DFT-PBEsol run on BaYIn2 intermetallic in P4/mmm, no. 123, (110) slab, d_slab = 13.8 Å finished: work function = 3.14 eV
DFT (LDA) run on Sc2Ir6B in Fm-3m, (111) surface, 13.8 Å film finished: calculated band gap = 0.00 eV
DFT-PBEsol run on TiBi2 intermetallic in Fddd, no. 70, (100) slab, d_slab = 5.7 Å finished: density of states within about 0.2 eV of the Fermi level = 0.741 states/eV per atom
DFT (r2SCAN) run on CuAl5 intermetallic in P-3m1, no. 164 finished: density of states within about 0.4 eV of the Fermi level = 0.374 states/eV per atom